| Compound | Symmetry | Functional | Formation energy [eV per atom] |
|---|---|---|---|
| tetragonal CsKNa2Hg4P4 | I4mm | N12 | -0.02 |